{"formula": "non-crystalline InGaZnO₄ formed by cooling at 3 kelvin per picosecond", "case": "Zn atom (bonded to 4 O; 2.51 Å from the defect) at interstitial H (charge -1; as a hydroxyl; nearest metals Ga at 2.4 Å, Zn at 2.5 Å, Zn at 2.6 Å, In at 2.7 Å and In at 2.8 Å)", "xc": "LAK on r2SCAN geometries", "remark": "such values missed their lab check; a learned potential made the glass; metals trap two of the electrons, and in HSE06 such forms are almost never as stable as charge +1; includes a lasting rearrangement of the glass", "⁶⁷Zn quadrupole coupling constant (C_Q) [MHz]": 18.9}
{"formula": "indium zinc oxide (amorphous, 1 In per 3 Zn)", "case": "Zn atom (bonded to 4 O; 3.03 Å from the defect) at interstitial H (charge +1; as a hydroxyl; nearest metals Zn at 2.2 Å, Zn at 2.3 Å, In at 2.7 Å, In at 2.8 Å and Zn at 2.9 Å)", "xc": "r2SCAN", "remark": "such values missed their lab check; a learned potential made the glass", "⁶⁷Zn quadrupole coupling constant (C_Q) [MHz]": 22.1, "EFG asymmetry parameter η": 0.79}
{"formula": "amorphous mixed oxide of indium, gallium and zinc in the atomic proportions 1:1:2", "case": "Zn atom (neighbours O at 1.93, 1.94 and 1.99 Å; H at 1.72 and 1.90 Å; nearest metal Ga at 2.91 Å; 1.72 Å from the defect) at an O vacancy holding two H (charge 0; as two H on metals; the missing O was bonded to 2 In and 2 Zn; nearest metals Zn at 1.8 Å, In at 2.2 Å, In at 2.4 Å, Zn at 3.0 Å and Ga at 3.4 Å)", "xc": "LAK on r2SCAN geometries", "remark": "such values missed their lab check; a learned potential made the glass", "⁶⁷Zn quadrupole coupling constant (C_Q) [MHz]": 15.0, "EFG asymmetry parameter η": 0.47}
{"formula": "amorphous mixed oxide of indium, gallium and zinc in the atomic proportions 5:1:6", "case": "Zn atom (bonded to 4 O at 1.94 to 1.99 Å), pristine, quenched model 2", "xc": "r2SCAN", "remark": "such values missed their lab check; a learned potential made the glass", "⁶⁷Zn quadrupole coupling constant (C_Q) [MHz]": 17.2, "EFG asymmetry parameter η": 0.49}
{"formula": "amorphous In-Ga-Zn oxide (In:Ga:Zn = 5:1:3)", "case": "Zn atom (bonded to 4 O; 3.22 Å from the defect) at an O vacancy (charge +2; the missing O was bonded to 2 In and 1 Zn; nearest metals Zn at 2.2 Å, In at 2.3 Å, In at 2.7 Å, Zn at 3.2 Å and In at 3.3 Å)", "xc": "HSE06 on r2SCAN geometries", "remark": "such values missed their lab check; a learned potential made the glass", "⁶⁷Zn quadrupole coupling constant (C_Q) [MHz]": -18.4}